Computed values

* surface reaction HCOOH(ad) → CHOH(ad) + O(ad) on ethylbenzene-modified Ru(0001) (1.3 molecules nm⁻²), 1.59 nm² cell, PhEt: ethylbenzene: r2SCAN+rVV10//rev-vdW-DF2 (remark: the same calculation in rev-vdW-DF2 missed its lab check on clean surfaces' barriers; any barrier to entering the layer is left out) energy of the transition state relative to the gas-phase reactant -0.47 eV
* surface reaction MoOCl4_ads → MoCl4_ads + O_ads on Mo(110) with 10.7 × 10¹⁴ cm⁻² of preadsorbed O, 1.12 nm² of surface per periodic cell: RPBE//rev-vdW-DF2 (remark: the layer has a lower arrangement that the search missed; the barrier may be far too high, as the path may not begin at the reactant's lowest pose; the layer rearranges into a higher form than its reference, and a lower one may exist) energy of the transition state relative to the gas-phase reactant 0.54 eV, energy of the transition state less that on the clean surface, both relative to the gas 4.30 eV